{"compound": "Sb1 Sc1 Se2 Te1", "space_group": "R3m", "method": "r2SCAN+rVV10", "calculated lowest direct band-gap energy E_dir [eV]": 0.893}